With PBEsol + Landauer transport, we obtain for the Zn impurity in the coherent twin boundary (Σ3 [1$\bar{1}$0](111) symmetric tilt) of FCC Ir (substituting for Ir, 1.3 solute atoms per nm²) (remark: the same calculation in r2SCAN missed its lab check on pure metals' clean boundaries; may not be converged) a solute-induced increase in specific grain boundary resistance of 0.107 fΩ m², a Sharvin-corrected specific resistance of 0.204 fΩ m², a R̄ of 28.1 % and an areal Landauer conductance of 1.378 ×10¹⁵ S/m².

With PBEsol + Landauer transport, we obtain for F impurity at the hcp Ru (10$\bar{1}$3)[1$\bar{2}$10] symmetric tilt GB (substituting for Ru, 2.25 solute atoms per nm²) (remark: the same calculation in r2SCAN missed its lab check on pure metals' clean boundaries; may not be converged) a solute-induced increase in specific grain boundary resistance of 0.172 fΩ m², a Sharvin-corrected specific resistance of 0.492 fΩ m², a R̄ of 46.2 % and an areal Landauer conductance of 0.9392 ×10¹⁵ S/m².

With PBEsol + Landauer transport, we obtain for Al at the Σ3 (112)[1-10] symmetric tilt grain boundary (coherent twin) in bcc W (substituting for W, 1.36 solute atoms per nm²) (remark: the same calculation in r2SCAN missed its lab check on pure metals' clean boundaries; the functionals differ widely on the added resistance; may not be converged) a solute-induced increase in specific grain boundary resistance of 0.147 fΩ m², a Sharvin-corrected specific resistance of 1.11 fΩ m², a R̄ of 50.6 % and an areal Landauer conductance of 0.4555 ×10¹⁵ S/m².

With PBEsol + Landauer transport, we obtain for W solute at the Σ13(431)[$\bar{1}$11] symmetric tilt grain boundary of fcc Cu (substituting for Cu, 1.02 solute atoms per nm²) (remark: the same calculation in r2SCAN missed its lab check on pure metals' clean boundaries; may not be converged) a solute-induced increase in specific grain boundary resistance of 0.265 fΩ m², a Sharvin-corrected specific resistance of 0.406 fΩ m², a R̄ of 32.0 % and an areal Landauer conductance of 0.7878 ×10¹⁵ S/m².

With PBEsol + Landauer transport, we obtain for the bcc-Mo Σ11[1$\bar{1}$0](332) STGB with Ru impurities (substituting for Mo, 4.3 solute atoms per nm²) (remark: the same calculation in r2SCAN missed its lab check on pure metals' clean boundaries; the functionals differ widely on the added resistance; may not be converged) a solute-induced increase in specific grain boundary resistance of -0.089 fΩ m², a Sharvin-corrected specific resistance of 0.797 fΩ m², a R̄ of 49.8 % and an areal Landauer conductance of 0.6249 ×10¹⁵ S/m².

Calculations on W substituting for Al at the Σ5 (310)[001] symmetric tilt grain boundary in θ-CuAl2 (1.1 solute atoms per nm²) with LAK + Landauer transport (remark: the same calculation in r2SCAN missed its lab check on pure metals' clean boundaries; may include another fault beside the boundary; may not be converged) yield a solute-induced increase in specific grain boundary resistance of 0.262 fΩ m², a Sharvin-corrected specific resistance of 0.786 fΩ m², a R̄ of 41.7 % and an areal Landauer conductance of 0.5303 ×10¹⁵ S/m².

With LAK + Landauer transport, we obtain for Ag at the Σ3 (111)[1-10] symmetric tilt grain boundary (coherent twin) in fcc Rh (substituting for Rh, 5.33 solute atoms per nm²) (remark: the same calculation in r2SCAN missed its lab check on pure metals' clean boundaries; may not be converged) a solute-induced increase in specific grain boundary resistance of 0.245 fΩ m², a Sharvin-corrected specific resistance of 0.312 fΩ m², a R̄ of 41.1 % and an areal Landauer conductance of 1.315 ×10¹⁵ S/m².

Calculations on Ti at the Σ19 symmetric tilt GB in fcc Al with boundary plane (331) and tilt axis [1$\bar{1}$0] (substituting for Al, 1.15 solute atoms per nm²) with LAK + Landauer transport (remark: the same calculation in r2SCAN missed its lab check on pure metals' clean boundaries; may not be converged) yield a solute-induced increase in specific grain boundary resistance of 0.098 fΩ m², a Sharvin-corrected specific resistance of 0.480 fΩ m², a R̄ of 39.2 % and an areal Landauer conductance of 0.8169 ×10¹⁵ S/m².

With r2SCAN + Landauer transport, we obtain for RuAl (CsCl structure) Σ3 (111)[1$\bar{1}$0] STGB containing Mo substituted for Ru (1.62 solute atoms per nm²) (remark: this method missed its lab check on pure metals' clean boundaries; may not be converged) a solute-induced increase in specific grain boundary resistance of 0.13 fΩ m², a Sharvin-corrected specific resistance of 1.64 fΩ m², a R̄ of 69.5 % and an areal Landauer conductance of 0.4243 ×10¹⁵ S/m².

With PBEsol + Landauer transport, we obtain for W substituting for Al at the Σ5 (210)[001] symmetric tilt grain boundary in CsCl-type NiAl (1.36 solute atoms per nm²) (remark: the same calculation in r2SCAN missed its lab check on pure metals' clean boundaries; may not be converged) a solute-induced increase in specific grain boundary resistance of 0.212 fΩ m², a Sharvin-corrected specific resistance of 0.995 fΩ m², a R̄ of 50.4 % and an areal Landauer conductance of 0.5070 ×10¹⁵ S/m².

With PBEsol + Landauer transport, we obtain for substitutional P (Ni site) at the (111) twin boundary of NiSi in the MnP structure (2.63 solute atoms per nm²) (remark: the same calculation in r2SCAN missed its lab check on pure metals' clean boundaries; may not be converged) a solute-induced increase in specific grain boundary resistance of 0.12 fΩ m², a Sharvin-corrected specific resistance of 1.59 fΩ m², a R̄ of 49.7 % and an areal Landauer conductance of 0.3124 ×10¹⁵ S/m².

Calculations on Ti replacing Si at the Σ = 9 (221)[1$\bar{1}$0] symmetrical tilt grain boundary in C1 (fluorite) CoSi$_{2}$ (2.36 solute atoms per nm²) with LAK + Landauer transport (remark: the same calculation in r2SCAN missed its lab check on pure metals' clean boundaries; the solute changed the boundary's structure; may not be converged) yield a solute-induced increase in specific grain boundary resistance of 0.62 fΩ m², a Sharvin-corrected specific resistance of 2.67 fΩ m², a R̄ of 68.3 % and an areal Landauer conductance of 0.2555 ×10¹⁵ S/m².

With PBEsol + Landauer transport, we obtain for Co substituting for Sc at the Σ5 (310)[001] symmetric tilt grain boundary in L12 Al$_{3}$Sc (0.95 solute atoms per nm²) (remark: the same calculation in r2SCAN missed its lab check on pure metals' clean boundaries; may not be converged) a solute-induced increase in specific grain boundary resistance of 0.31 fΩ m², a Sharvin-corrected specific resistance of 2.07 fΩ m², a R̄ of 54.6 % and an areal Landauer conductance of 0.2637 ×10¹⁵ S/m².